According to DFT-r2SCAN, the (22-1) facet of monoclinic Zn₃Ta₂O₈ (C2/c, no. 15) has a surface energy per unit area of 0.93 J/m².
According to DFT-r2SCAN, the (331) surface of ScRuZn2 (Fm-3m) (remark: perhaps lowered by a distortion) has a surface energy per unit area of 1.28 J/m².
According to DFT-r2SCAN, the (110) facet of cubic Ta₃Zn₂N (P4₁32, no. 213) has a surface energy per unit area of 2.57 J/m².
According to DFT-r2SCAN, the (120) facet of orthorhombic Mg₃TcN₄ (Pmn2₁, no. 31) has a surface energy per unit area of 1.26 J/m².
According to DFT-r2SCAN, the (001) facet of tetragonal Ba₂Ta₅O₉ (P4/mmm, no. 123) has a surface energy per unit area of 1.15 J/m².
According to r2SCAN+rVV10, the (210) surface of Al2BiSb (P-4m2) has a surface energy per unit area of 0.75 J/m².
At the r2SCAN+U level, the (0001) facet of rhombohedral CeNi(BO₃)₂ (R-3, no. 148) shows a surface energy per unit area of 0.96 J/m².
According to r2SCAN+rVV10, the (112) facet of tetragonal BiOS (I4/mmm, no. 139) has a surface energy per unit area of 0.65 J/m².